Calculated properties

compound  case  theory  remark  core-level Zr 3d5/2 binding energy (from the vacuum level of the adsorbate-free surface, calibrated to one measured line) [eV]
hydroxylated monoclinic ZrO2(-111), with 4.5 bridging OH per nm²  surface Zr atom (bonded to 6 O, and to F of the adsorbate; 1.6 Å below the adsorbate-free surface's top heavy atom; one of 2 alike) beside intact adsorbed HfF4, coverage 0.75 per nm²  r²SCAN ΔSCF on r²SCAN+rVV10 geometries  its lab check passed, but had no case like this; its calibration, in a metal, may not carry over; a bond of the surface opens; less sure for a transition metal in a compound  186.20